PBEsol predicts that PdAu [P-3m1] has a volume of 15.8 Å³ per atom.